Formula, Space group, System, Functional, Remark, Result, experiment
ZrTa4C5, R-3m, "Mo at the Zr position, 1 in 4", DFT (PBEsol), -, substitution energy E_sub 2.3 eV, -
K2Na3Cl5, I4/mmm, "(100) surface plane, 6.3 Å film", PBE+D3, -, ionisation energy 5.8 eV, -
WMoSe4, P-6m2, "neutral Se vacancy (next to 3 Mo), 24-atom cell, from the pure elements", DFT (PBE), doubtful: it includes the strain energy of another functional's geometry, E_form 2.5 eV, -
Mo2SeS3, -, 2D slab, RPBE, -, EA 3.9 eV, -
HfZrP2ICl, -, sheet, HSE06@PBE, "doubtful: the step to a band edge, which was taken from another method's bands, may not hold here", ionisation energy 5.9 eV, -
SiGe, I-4m2, "(100) surface plane, 7.8 Å film, hydrogen-capped", DFT (r2SCAN), -, EA 3.4 eV, -
germanium disulphide, P3221, "(10-11) surface plane, 8.0 Å film", DFT (PBE), -, EA 5.4 eV, -
Ag3W, Fm-3m, -, EAM (force field), doubtful: the cell and its end members may not have kept one structure, enthalpy of mixing ΔH_mix with respect to pure Im-3m tungsten and Im-3m silver 570.7 meV atom⁻¹, -
K2Te, Fm-3m, "(111) surface, 19.0 Å film", DFT (r2SCAN), -, average nearest-neighbor distance 3.533 Å; slab thickness between the outermost nuclei 16.44 Å; shortest interatomic distance 3.516 Å, -
MgZnRh4O8, F-43m, -, SevenNet-l3i5 (machine-learned potential), -, B_0 167 GPa, -
PtS2, -, "neutral S-on-Pt antisite in a sheet, 36-atom cell", DFT (PBE), -, EA 4.7 eV, -
palladium ditelluride, Pa-3, "(001) surface plane, 13.3 Å film", DFT (PBE), -, E_vac − E_F 4.6 eV, -
MnV3Fe4Co4Si4, P-43m, -, DFT (PBE), -, net magnetic moment μ 0.6 μB/atom, -
In3AlN4, Pm, -, GFN1-xTB (tight binding), -, volume per atom 16 A^3/atom, -
NbMo, Cmmm, "(100) surface plane, 11.3 Å film", DFT (PBE), -, E_surf 3.1 J/m², -
titanium monosilicide, -, "thin film exposing the (001) face, about 10 Å thick, with Al for the outermost Si", DFT (PBEsol), -, "near-Fermi-level density of states (DOS, window half-width ≈ 0.2 eV) 0.784 states/eV per atom; spin polarization near the Fermi level -8.06 %; max. atomic spin moment m_s 0.454 Bohr magnetons", -
body-centered cubic molybdenum, -, "(001) surface plane, 7.9 Å film", DFT (r2SCAN), -, "near-Fermi-level density of states (DOS, window half-width ≈ 0.2 eV) 1.366 states/eV per atom", -
GaBP2, P3m1, "neutral B-on-P antisite (next to 3 B and 1 Ga), 36-atom cell, from the pure elements", DFT-LDA, doubtful: it includes the strain energy of another functional's geometry, E_form 2.3 eV, -
SnSi2Ge3, I-4m2, "neutral Ge vacancy (next to 4 Si), 54-atom cell", DFT (PBEsol), -, calculated E_LUMO − E_HOMO 0.000 eV, -
MgZnSe2, P3m1, -, DFT (PBEsol), without LO-TO splitting, highest optical phonon frequency at Γ 292 cm⁻¹, -
PbHgTe2, R3m, -, PET-OMat-S+D3(BJ) (machine-learned potential), -, VRH shear modulus G 7.25 GPa; Hill-averaged Young's modulus 19.37 GPa; C11 35.32 GPa; C12 14.98 GPa; C13 12.60 GPa; C33 28.47 GPa, -
TaWMo2S8, Pmm2, "neutral Mo-on-S antisite (next to 2 Mo and 1 W), 24-atom cell, from the pure elements", MACE-MPA-0 (machine-learned potential), doubtful: it includes the strain energy of another functional's geometry, E_form 4.2 eV, -
hexagonal tantalum diboride, -, "W at the Ta position, 1 in 8", PET-MAD-S 1.6 (machine-learned potential), -, substitution energy E_sub 1.8 eV, -
Pb8C6SnGe, F-43m, -, MACE-MPA-0 (machine-learned potential), -, volume per atom 23 A^3/atom, -
YAl3Ga2N6, Pmm2, -, DFT (PBE), -, mass per unit volume 5.385 g/cm³; average nearest-neighbor distance 2.049 Å; lattice constant a 3.032 Å; cell parameter along the b axis 4.328 Å; c-axis length 9.244 Å; average distance d_avg from Al to the 6 nearest atoms 2.106 Å, -
Pt3NiAl4, R3, "Zn substituting for Ni, 1 in 4", DFT (r2SCAN), -, substitution energy E_sub 0.8 eV, -
alpha-molybdic anhydride, -, "2D slab, 2 layers", r2SCAN+rVV10, -, ionisation energy 8.9 eV, MoO3 (Pnma): ionisation energy = 9.5 eV
HfAsI, P3m1, "neutral As vacancy, under -1% of biaxial strain in the (0001) plane (on the ordered crystal's own axes), 27-atom cell", hybrid DFT (HSE06), doubtful, net spin magnetisation per cell 1 Bohr magnetons, -
MgZn5O6, P3m1, "N at the O position (site 3 of 6), 16.7% N", DFT (PBEsol), -, net spin magnetisation per cell 0.949 Bohr magnetons, -
tellurium, Pm-3m, "(001) surface plane, 9.6 Å film", DFT (r2SCAN), -, E_vac − E_F 4.6 eV, "Te (P3121): work function = 4.7 eV (polycrystal, preferred literature value)"
Sc2Al5InO12, R3, -, DFT (PBE), -, calculated E_gap 4.3 eV, -
PbCdSTe, R3m, "(11-20) surface plane, 4.3 Å film", HSE06@PBE, -, ionisation energy 5.7 eV, -